Formula	Symmetry	Case	Theory	Result	experiment
GeSiSb2As2	Pnma	-	DFT (r2SCAN)	mass per unit volume 4.81 g/cm3; signed distance to the hull of all other phases (positive above) 31 meV atom⁻¹; cohesive energy 3.26 eV atom⁻¹	-
Ba6GeO2	C2/m	-	r²SCAN+rVV10	mass per unit volume 4.52 g/cm3; signed distance to the hull of all other phases (positive above) 73 meV atom⁻¹; cohesive energy 3.99 eV atom⁻¹; electronic DOS g(EF) 0.23 per eV per atom	-
ThTeSe	P-62m	-	r²SCAN+rVV10	mass per unit volume 8.71 g/cm3; signed distance to the hull of all other phases (positive above) 30 meV atom⁻¹; cohesive energy 5.64 eV atom⁻¹	-
Pd2Bi3	P63/mmc	-	DFT (r2SCAN)	mass per unit volume 11.24 g/cm3; signed distance to the hull of all other phases (positive above) 35 meV atom⁻¹; cohesive energy 3.22 eV atom⁻¹; electronic DOS g(EF) 0.45 per eV per atom	-
ordered Hf0.75Zr0.25N	No. 221	-	DFT (r2SCAN)	mass per unit volume 12.11 g/cm3; signed distance to the hull of all other phases (positive above) 51 meV atom⁻¹; cohesive energy 7.38 eV atom⁻¹; electronic DOS g(EF) 0.31 per eV per atom	-
SnZn3Ni4	No. 12	-	DFT (r2SCAN)	mass per unit volume 9.09 g/cm3; signed distance to the hull of all other phases (positive above) 61 meV atom⁻¹; cohesive energy 3.47 eV atom⁻¹; electronic DOS g(EF) 0.42 per eV per atom	-
KCaSF	Pnma	-	DFT (r2SCAN)	mass per unit volume 2.21 g/cm3; signed distance to the hull of all other phases (positive above) 96 meV atom⁻¹; cohesive energy 4.29 eV atom⁻¹	-
Gd2KH2S2	No. 194	-	DFT (r2SCAN)	mass per unit volume 4.92 g/cm3; signed distance to the hull of all other phases (positive above) 33 meV atom⁻¹; cohesive energy 4.29 eV atom⁻¹; electronic DOS g(EF) 0.29 per eV per atom	-
Fe5YGe	No. 129	-	DFT (r2SCAN)	mass per unit volume 7.02 g/cm3; signed distance to the hull of all other phases (positive above) 74 meV atom⁻¹; cohesive energy 4.68 eV atom⁻¹; electronic DOS g(EF) 0.78 per eV per atom	-
Si2AsH4	R-3	-	DFT (r2SCAN)	mass per unit volume 0.94 g/cm3; signed distance to the hull of all other phases (positive above) 27 meV atom⁻¹; cohesive energy 3.09 eV atom⁻¹	-
Mg11CdSb6N18	P1	-	DFT (r2SCAN)	mass per unit volume 4.59 g/cm3; signed distance to the hull of all other phases (positive above) 31 meV atom⁻¹; cohesive energy 3.83 eV atom⁻¹	-
MgBiSbO6	No. 150	-	r²SCAN+rVV10	mass per unit volume 6.94 g/cm3; signed distance to the hull of all other phases (positive above) 39 meV atom⁻¹; cohesive energy 4.37 eV atom⁻¹	-
HfMnO3	No. 32	-	r²SCAN+U	mass per unit volume 7.53 g/cm3; signed distance to the hull of all other phases (positive above) 19 meV atom⁻¹	-
pyrochlore Ti2Er2O7	-	-	r²SCAN+U	mass per unit volume 7.13 g/cm3; signed distance to the hull of all other phases (positive above) -17 meV atom⁻¹	density 7000 kg/m³
Na4Ge2Se	Imma	no spin	DFT (r2SCAN)	mass per unit volume 3.01 g/cm3; cohesive energy 2.71 eV atom⁻¹	-
PaAgO3	No. 167	-	r²SCAN+rVV10	mass per unit volume 8.77 g/cm3; cohesive energy 6.46 eV atom⁻¹	-